When a free-standing (100) film of 6 cation layers cut from polar orthorhombic (Pca21) Hf0.5Zr0.5O2 (polar axis c, Hf and Zr in alternate planes, 1×2 cell, bare) is calculated with one-shot HSE06 on r2SCAN+rVV10 orbitals and geometries (remark: not checked against measurements), the surface energy (mean of both faces) is 1.45 J/m2, the energy relative to the bulk monoclinic (P21/c) phase is 451.2 meV per cation and the energy of the crystal that it was cut from relative to the bulk monoclinic (P21/c) phase is 66.1 meV per cation.
We ran HSE06 on r2SCAN+rVV10 geometries on a free-standing (001) slab of tetragonal (P42/nmc) ZrO2 with 6 cation layers (indexing cell: 3.6 × 3.6 × 5.2 Å, adsorbates: none) (remark: not checked against measurements) and found that its surface energy (mean of both faces) is 1.27 J/m2, its energy relative to the bulk monoclinic (P21/c) phase is 437.6 meV per cation, its energy of the crystal that it was cut from relative to the bulk monoclinic (P21/c) phase is 95.3 meV per cation and its magnitude of the difference between its faces' vacuum levels is 0.00 eV.
We ran r2SCAN+rVV10 on a free-standing HfO2 slab (parent phase: polar orthorhombic Pca21, orientation: (100), cation layers: 2) (polar axis: c, surface substitution: one O by 2 F, substitutions per face: 2, cell area: 25 Å²) (remark: not checked against measurements) and found that its surface energy (mean of both faces, relative to the crystal and free HF and H2O at 0 K) is -1.09 J/m2, its energy relative to the bulk monoclinic (P21/c) phase and free HF and H2O at 0 K is -818.5 meV per cation, its energy of the crystal that it was cut from relative to the bulk monoclinic (P21/c) phase is 44.8 meV per cation and its magnitude of the difference between its faces' vacuum levels is 0.01 eV.